First-principles data

compound, space group, case, theory, remark, result, expt.
SrSbPO6, P312, -, SevenNet-0 (machine-learned potential), -, bulk modulus 106 GPa, -
RbAu2PSe4, I222, -, rev-vdW-DF2, without LO-TO splitting, highest zone-center phonon frequency 387 cm-1, -
intermetallic TaRu3RhAl3, Amm2, -, r2SCAN, -, density 9.987 g/cm³; mean distance to the nearest neighbour 2.604 Å; lattice constant a 4.288 Å; lattice constant b 8.541 Å; lattice constant c 6.065 Å; mean distance from the Ta site to its 14 nearest neighbours 2.802 Å, -
L12-ordered PtFe3, -, under biaxial strain of +3% in the (111) plane, SCAN, -, net magnetic moment 2.35 μB/atom, "unstrained PtFe3 (Cu3Au (L1_2) type, ordered, Pm-3m): saturation moment per atom 2.2 μB (extrapolated to 0 K, magnetization)"